{"compound": "Bi2GaNaRb2", "space_group": "Ibam", "method": "r2SCAN+rVV10 shifted to the HSE06 gap", "refractive index along the a axis at 589 nm": 3.05, "refractive index for 589 nm light polarised parallel to the b-axis": 2.97, "n (E ∥ c, λ = 589 nm)": 4.45}
{"compound": "CsAsS2", "space_group": "C2/c", "method": "r2SCAN+rVV10", "As quadrupolar coupling magnitude [MHz]": 132, "highest nuclear quadrupole resonance frequency of arsenic [MHz]": 73.4, "main component Vzz of the EFG tensor at S [×10²¹ V/m²]": 14.2, "EFG asymmetry parameter η at the S site": 0.87, "S quadrupolar coupling magnitude [MHz]": 23.9, "highest nuclear quadrupole resonance frequency of sulfur [MHz]": 13.4}
{"compound": "Eu2O2Cl", "space_group": "P-3m1", "method": "r²SCAN", "saturation magnetisation μ_0M_s [T]": 1.59, "spin polarization of the density of states at the Fermi level [%]": 100}
{"compound": "C16H16N4", "space_group": "P-1", "method": "r2SCAN+rVV10", "Bader partial charge averaged over C sites [e]": 0.24, "Bader partial charge averaged over H sites [e]": 0.08, "Bader partial charge averaged over N sites [e]": -1.28}